hexagonal AgCuAl2 in P-6m2, (0001)-plane biaxial strain: -1%
functional: PBE
remark: doubtful
E_strained − E_unstrained: 1.927 meV atom⁻¹

tetragonal zirconium dioxide (ZrO2) in P42/nmc, (110)-plane biaxial strain: -1.5%
functional: PET-OMat-S (machine-learned potential)
E_strained − E_unstrained: 6.129 meV atom⁻¹
average of the two in-plane principal stresses (tension taken as positive): -5.913 GPa

monoclinic MgZn2O3 in Cc, uniaxial strain ε = -3% along [001]
functional: rigid-ion Morse (force field)
E_strained − E_unstrained: 2.942 meV atom⁻¹
stress along the uniaxial loading direction (positive for tension): -2.476 GPa

pyrochlore lutetium titanate, (001)-plane biaxial strain: -3%
functional: PBEsol
E_strained − E_unstrained: 28.18 meV atom⁻¹
average of the two in-plane principal stresses (tension taken as positive): -13.76 GPa

orthorhombic CuMnAs in Pmm2, (001)-plane biaxial strain: +1%
functional: SevenNet-l3i5 (machine-learned potential)
E_strained − E_unstrained: 0.894 meV atom⁻¹
average of the two in-plane principal stresses (tension taken as positive): 0.973 GPa

orthorhombic bismuth(III) sulfide (Bi2S3) in Pnma, uniaxial strain ε = -2% along [010]
functional: PET-MAD-S 1.6+D3(BJ) (machine-learned potential)
E_strained − E_unstrained: 2.240 meV atom⁻¹
stress along the uniaxial loading direction (positive for tension): -1.454 GPa

orthorhombic scandium tantalate (ScTaO4) in Cmc21, (001)-plane biaxial strain: +1%
functional: PBEsol
E_strained − E_unstrained: 2.009 meV atom⁻¹
average of the two in-plane principal stresses (tension taken as positive): 3.022 GPa

MoSeTe in P3m1, +1.5% biaxial strain in the (0001) plane, other dimensions held
functional: rev-vdW-DF2
E_strained − E_unstrained: 5.368 meV atom⁻¹
average of the two in-plane principal stresses (tension taken as positive): 2.547 GPa

trigonal GaAlN2 in P3m1, (10-10)-plane biaxial strain: +1%
functional: PET-MAD-S 1.6 (machine-learned potential)
E_strained − E_unstrained: 2.732 meV atom⁻¹
average of the two in-plane principal stresses (tension taken as positive): 3.923 GPa

zinc-blende cadmium sulphide, (110)-plane biaxial strain: -1.5%
functional: Stillinger-Weber (force field)
E_strained − E_unstrained: 4.764 meV atom⁻¹
average of the two in-plane principal stresses (tension taken as positive): -2.080 GPa

orthorhombic ZnSnPAs in Pmm2, uniaxial strain ε = -1% along [010]
functional: PBE
E_strained − E_unstrained: 0.756 meV atom⁻¹
stress along the uniaxial loading direction (positive for tension): -0.967 GPa

monoclinic CoPt7Ni6 in C2/m, uniaxially strained by +1.5% along [001], zero transverse strain
functional: MACE-MPA-0 (machine-learned potential)
E_strained − E_unstrained: 3.020 meV atom⁻¹
stress along the uniaxial loading direction (positive for tension): 4.697 GPa

CdI2-type tin(IV) selenide, (0001)-plane biaxial strain: -1%
functional: LDA
E_strained − E_unstrained: 1.841 meV atom⁻¹
average of the two in-plane principal stresses (tension taken as positive): -1.223 GPa

tetragonal TiVCN in P4/mmm, uniaxial strain ε = +3% along [001]
functional: PBEsol
remark: doubtful
E_strained − E_unstrained: 15.83 meV atom⁻¹

monoclinic Sn3GeSi2N8 in Pm, (001)-plane biaxial strain: +2%, cell clamped out of plane
functional: PET-MAD-S 1.6 (machine-learned potential)
E_strained − E_unstrained: 11.78 meV atom⁻¹
average of the two in-plane principal stresses (tension taken as positive): 6.702 GPa

monoclinic GeSi5 in C2/m, (100)-plane biaxial strain: +1.2%
functional: PET-OMat-S (machine-learned potential)
E_strained − E_unstrained: 2.936 meV atom⁻¹
average of the two in-plane principal stresses (tension taken as positive): 1.880 GPa